1. InGaZnO$_4$ in the amorphous phase, O atom (bonded to 1 In, 1 Ga and 1 Zn; 3.84 Å from the defect) at interstitial H (charge -1; as a hydroxyl; nearest metals Ga at 2.4 Å, Ga at 2.5 Å, Ga at 2.7 Å, In at 2.8 Å and Ga at 2.9 Å): HSE06 on r2SCAN geometries (remark: such values missed their lab check; a learned potential made the glass; it may ionize in a larger cell; metals trap two of the electrons, and in HSE06 such forms are almost never as stable as charge +1) ¹⁷O quadrupole coupling constant (C_Q) 4.35 MHz